DFT results

Task: estimate the r²SCAN result for substitutional S on the Si sublattice with added H, close to the interface of SiO₂ on Si(001) (model 3) (3.7 Å into the Si from interface 1) (remark: one site in one model; not checked against measurements).
Answer: hydrogen binding energy at ε_F = ε_VBM(Si), taking interstitial H at a depth of 8.3 Å in Si as the reference (positive when binding is favourable) 1.65 eV, H binding energy referenced to an interstitial site 8.3 Å inside the Si (Fermi level at the center of the Si bandgap, positive if favorable) 2.03 eV and BE vs. interstitial H at depth 8.3 Å in Si (E_F at Si CB edge, positive = bound) 1.70 eV